(11-20)-oriented double perovskite La2FeCoO6 surface in No. 148, t_film = 8.2 Å
functional: PBEsol
largest single-site spin moment (m_max): 2.944 μB

Hf4GaAlN2 in No. 187, neutral antisite gallium on the aluminum sublattice (GaAl), calculated in a cell of 32 atoms
functional: PBEsol
electronic density of states near the Fermi level (within about 0.4 eV): 0.321 states/eV per atom

CaZnIn4, (110) film, ~13 Å thick, indexed on the ordered crystal's axes, outermost Ca replaced by Mg
functional: HSE06
electron work function: 4.01 eV

CaAl2Se4, (100) film, ~7 Å thick, indexed on the ordered crystal's axes, outermost Se replaced by S
functional: TASK
computed Eg (direct): 5.064 eV

(0001)-oriented CrCo3 surface in No. 194, t_film = 7.8 Å
functional: PBEsol
remark: doubtful
electronic density of states near the Fermi level (within about 0.2 eV): 1.009 states/eV per atom
spin polarization P close to the Fermi level: -74.28 %
largest single-site spin moment (m_max): 1.917 μB

Mg3Cd5S8 in No. 160, neutral magnesium-site vacancy (VMg) (site 2 of 3), calculated in a cell of 48 atoms
functional: r2SCAN+rVV10
remark: doubtful: the moment doesn't fit the electron count, so bands are partly filled on this k-mesh
net spin magnetic moment per cell: 1.859 μB
largest single-site spin moment (m_max): 0.301 μB

VSn2S2Se4 in No. 8, sheet, 1-layer
functional: HSE06+D3(BJ)
largest single-site spin moment (m_max): 1.338 μB

(100)-oriented Mg4PtCu surface in No. 97, t_film = 6.4 Å
functional: PET-OMat-S (machine-learned potential)
E_surf: 1.05 J m-2

Sr2RhZn in No. 160
functional: MACE-MPA-0 (machine-learned potential)
bulk modulus: 23 GPa

SrHN in Pnma, (010) surface, 5.8 Å film
functional: PBEsol
distance between the top and bottom atomic planes of the slab: 5.057 Å
minimum interatomic distance: 1.041 Å

Mg2Pt5Cu in I4/mmm
functional: LDA
electronic density of states near the Fermi level (within about 0.4 eV): 0.606 states/eV per atom

MgY3Ag4 in No. 123, substitutional indium impurity at the silver site (InAg), 1 in every 16 substituted
functional: r²SCAN
electronic density of states near the Fermi level (within about 0.4 eV): 0.656 states/eV per atom

HfTi3C2N2 in No. 166, neutral antisite hafnium on the titanium sublattice (HfTi) (next to 3 C and 3 N), calculated in a cell of 32 atoms
functional: HSE06
electronic density of states near the Fermi level (within about 0.4 eV): 0.253 states/eV per atom

PtCu3 in P63/mmc, (0001) surface, 8.4 Å film
functional: TM
remark: doubtful: it includes the strain energy of another functional's geometry
E_surf: 1.95 J m-2

ZrMo2Ga4 in No. 139
functional: r²SCAN
electronic density of states near the Fermi level (within about 0.4 eV): 0.494 states/eV per atom
G_VRH: 77.54 GPa
E_Hill: 200.9 GPa
elastic tensor component C11: 281.1 GPa
elastic tensor component C12: 132.5 GPa
elastic tensor component C13: 80.55 GPa

Nb2Pt2S6TeSe in No. 8
functional: LDA
electronic density of states near the Fermi level (within about 0.4 eV): 0.405 states/eV per atom

ZrTi3C2S2 in No. 156
functional: PBEsol
lattice parameter a: 3.226 Å
lattice constant c: 11.39 Å
volumetric mass density: 5.225 g cm⁻³
mean NN distance: 2.254 Å
minimum interatomic distance: 2.147 Å

Be2SiCN4 in No. 82
functional: PBEsol
me*: 0.38 m_e

Cs2Rb2Ag2PAs in Pm
functional: HLE16
computed bandgap: 1.93 eV

lautite (CuAsS) in Pnma, Mn substituting for Cu, 1 in 8
functional: r²SCAN
lattice parameter a: 11.38 Å
length of lattice vector b: 3.886 Å
lattice constant c: 5.330 Å
average distance from the impurity site to the 4 nearest atoms: 2.443 Å
volumetric strain based on volume per atom: 1.969 %

In5Al2Sb7 in No. 8, substitutional gallium impurity at the aluminum site (GaAl) (site 1 of 2), 1 in every 6 substituted
functional: HSE06
computed widest DOS gap near the Fermi level EF: 0.607 eV
computed E_LUMO − E_HOMO: 0.607 eV

Sr2RuPt3Ge4 in P-4m2, Ag substituting for Pt (4-fold site), 1 in 9
functional: r²SCAN
lattice parameter a: 4.317 Å
lattice constant c: 10.43 Å
average distance from the impurity site to the 4 nearest atoms: 2.591 Å
volumetric strain based on volume per atom: 0.757 %

D019 Co3Pt, neutral interstitial carbon (C_i), calculated in a cell of 24 atoms
functional: PBEsol
largest atomic shift in the host crystal: 0.106 Å

CaZn2AlSi in Imm2, (100) surface, 12.0 Å film
functional: r2SCAN+D3(BJ)
remark: doubtful: it includes the strain energy of another functional's geometry
E_surf: 1.28 J m-2